DFT results

We ran PET-OMat-S (machine-learned potential) on trigonal intermetallic Cu5Ni7 (P3m1, no. 156) and found that its c44 is 51.46 GPa, its VRH Poisson's ratio is 0.328, its longitudinal acoustic velocity (polycrystalline average) is 5.498 km s⁻¹, its transverse sound velocity v_t of the polycrystalline aggregate is 2.780 km s⁻¹ and its elastic Debye temperature θ_D is 415.4 K.
We ran SOGGA on monoclinic lead tin sulfide (Pb3SnS4) (C2/c, no. 15) and found that its average volume per atom is 24.7 Å³ per atom.
When an atomically thin sheet of Sn2SSe is calculated with LDA, the ionization energy is 4.55 eV.
When hexagonal europium silver gold arsenide (Eu2AgAuAs2) (P-6m2, no. 187) is calculated with PBEsol, the density of states within about 0.2 eV of the Fermi energy is 1.369 states/eV per atom, the spin polarisation of the electronic states near the Fermi level is 97.41 % and the largest atomic spin magnetic moment is 6.575 Bohr magnetons.
We ran LDA on TiPt5P (P4/mmm) (+1% biaxial strain in the (001) plane) and found that its density of states within about 0.2 eV of the Fermi energy is 0.644 states/eV per atom.
When cubic intermetallic AuIn2 (Fm-3m, no. 225) (+1.5% axial strain along [111] at fixed cross-section) is calculated with SCAN+rVV10, the density of states within about 0.2 eV of the Fermi energy is 0.292 states/eV per atom, the mean carrier speed at the Fermi energy is 12.42 10⁵ m/s, the strain energy is -1.871 meV atom⁻¹ and the stress along the uniaxial loading direction (positive for tension) is 0.419 GPa.
When rhombohedral copper gold sulfide (Cu3AuS2) (R32, no. 155) is calculated with HSE06, the calculated bandgap is 1.74 eV.
When trigonal barium titanium vanadium oxide (BaTiV2O8) (P-3m1, no. 164) is calculated with PBEsol (remark: doubtful), the orientationally averaged effective hole mass (harmonic average) is 2.161 m0.